Simulation summary

Calculations on ZrSi5Ge6 (space group P3m1) with r2SCAN meta-GGA yield a heat of formation of 0.11 eV atom⁻¹.

Calculations on C6H8Tl2O4 (space group P-1, #2) with DFT-LDA (remark: doubtful: it includes the strain energy of another functional's geometry) yield a heat of formation of -0.44 eV atom⁻¹.

Calculations on Hf2IrPtCu2Al2 (space group Fmm2, #42) with GGA-PBEsol yield a heat of formation of -0.63 eV atom⁻¹.

Calculations on Hf5Al4 (space group P6_3/mcm, #193) with MACE-MPA-0 (machine-learned potential) yield a heat of formation of -0.34 eV atom⁻¹.

Calculations on cubic perovskite BaBiO3 with RPA@r2SCAN yield a heat of formation of -1.96 eV atom⁻¹.

Calculations on Mg3CdHfO6 (space group R3m, #160) with MS-B86bl (remark: doubtful: it includes the strain energy of another functional's geometry) yield a heat of formation of -2.14 eV atom⁻¹.

Calculations on Ni3AuC (space group Pm-3m, #221) with SOGGA yield a heat of formation of 0.06 eV atom⁻¹.

With GGA-PBEsol, we obtain for Mo3IrPtAl3 (space group P3) (P3 order with 58% unlike pairs) a heat of formation of -0.25 eV atom⁻¹.

Calculations on CrIr4 (space group I4/m, #87) with SevenNet-l3i5 (machine-learned potential) yield a heat of formation of -0.19 eV atom⁻¹.

With HSE06 hybrid DFT, we obtain for Bi2LaAlO6 (space group R3) a heat of formation of -2.13 eV atom⁻¹.

Calculations on Mg2SnSiN4 (space group Ama2, #40) with PET-OMat-S (machine-learned potential) yield a heat of formation of -0.72 eV atom⁻¹.

Calculations on CoPdAs (space group P4/nmm, #129) with r2SCAN-L yield a heat of formation of -0.29 eV atom⁻¹.